crystal & space group & case & theory & remark & result \\
\hline
rhombohedral Ti$_{8}$C$_{5}$ & #166 & V$_{\mathrm{Ti}}^{0}$ (3-fold site), 26-site supercell & r2SCAN+D3(BJ) & - & mean density of states in a window of roughly ±0.4 eV centred on E$_{F}$ 0.558 states/eV per atom \\
tetragonal SrCa$_{3}$Pb$_{2}$Ti$_{2}$O$_{12}$ & #81 & - & DFT (PBEsol) & doubtful: the cell and its end members may not have kept one structure & ΔH$_{mix}$ relative to Sr$_{2}$PbTiO$_{6}$ (I4/m) and Ca$_{2}$PbTiO$_{6}$ (I4/m) 1.870 meV atom⁻¹ \\